Computed values

1. Si(100)-(2×1):H with one H per dimer atom, etch step F2(g) → F (on a further Si and a further Si) + F (on the site's neighbour Si), with the surface's Si-Si parted (the first reaction of F2 near the Si-Si dimer bond of (*Si)2(*SiH)SiH; biaxially strained by -2%), lateral cell size: 1.14 nm²: HSE06-D3(BJ)//r2SCAN+rVV10 (remark: its k-points omit Γ, so the gap may be too wide) calculated band gap of the thin slab before the reaction step, including surface states 2.11 eV, E_HOMO − E_vac of the slab before reaction -5.29 eV, slab conduction band minimum (CBM) including surface states, relative to vacuum, before reaction -3.18 eV, calculated E_g of the thin slab with adsorbed products, surface states included 1.56 eV
2. α-cristobalite SiO2(101) with 4.9 single silanols per nm², reaction B-O-H* + SiH3(NiPr2) → B-O-SiH3* + HNiPr2 (next cycle's ligand exchange; following O-H* + BCl3 → O-BCl2* + HCl and then O-BCl2* + H2O → O-BCl(OH)* + HCl and then O-BCl(OH)* + H2O → O-B(OH)2* + HCl; the grafted B is bonded to one O of the surface), 1.63 nm² cell: HSE06-D3(BJ)//r2SCAN+rVV10 calculated thin-slab band gap including surface states before the reaction 7.70 eV, E_HOMO − E_vac of the slab before the reaction step -8.98 eV, lowest unoccupied orbital energy of the unreacted slab on the vacuum scale -1.28 eV, calculated final-state band gap E_g of the thin slab (with surface states, without any gas-phase product) 7.66 eV, vacuum-aligned highest occupied eigenvalue of the slab in the final state without any gas-phase product -8.94 eV, vacuum-aligned lowest empty level of the slab after reaction and purge of any gaseous product -1.28 eV